Calculated properties

PBEsol predicts that a neutral N vacancy (next to 1 Hf, 3 Ti and 2 Zr) in HfZrTi4N6 (space group C2/m) (24-atom cell, from the pure elements) has a formation energy E_f of 3.03 eV. PET-OMat-S+D3(BJ) (machine-learned potential) predicts that a neutral native Se interstitial in W3MoSe4Te4 (space group Cm) (24-atom cell, from the pure elements) has a formation energy E_f of 2.87 eV. PBEsol gives a neutral N-site vacancy (next to 4 Sc and 2 Y) in ScYN2 (space group P4/mmm) (32-atom cell, from the pure elements) a formation energy E_f of 3.21 eV. PBE predicts that a neutral Ga-on-Al antisite defect in Ga3Al2As2Sb3 (space group Cm) (30-atom cell, from the pure elements) (remark: doubtful: it includes the strain energy of another functional's geometry) has a formation energy E_f of 0.10 eV. rev-vdW-DF2 gives neutral interstitial Li in WMoSe3Te (space group P3m1) (24-atom cell, from the pure elements) a formation energy E_f of -0.02 eV. rSCAN gives a neutral N-site vacancy in willemite-II Si3N4 (space group I-43d) (28-atom cell, N-rich) (remark: doubtful: it includes the strain energy of another functional's geometry) a formation energy E_f of 5.84 eV. r2SCAN+rVV10 predicts that neutral interstitial H in 2H-MoSe2 (24-atom cell, Se-rich) (remark: doubtful: it includes the strain energy of another functional's geometry) has a formation energy E_f of 1.23 eV. SevenNet-0 (machine-learned potential) gives a neutral Si-on-Ge antisite in Co4GeSi3 (space group R3) (32-atom cell, from the pure elements) a formation energy E_f of -0.94 eV.